amorphous InGaZnO₄ generated with a cooling rate of 3 K/ps, In atom (neighbours O at 2.05, 2.09, 2.13 and 2.26 Å; nearest metal Ga at 3.19 Å; 2.76 Å from the defect) at an O vacancy (charge +2; the missing O was bonded to 1 In and 2 Ga; nearest metals Ga at 2.4 Å, Zn at 2.7 Å, Ga at 2.7 Å, In at 2.8 Å and Zn at 2.8 Å) by LAK on r2SCAN geometries (remark: such values missed their lab check, which had only other elements; a learned potential made the glass; the sign means little, as η is near 1) → C_Q(¹¹⁵In) 272 MHz, quadrupole asymmetry parameter η 0.98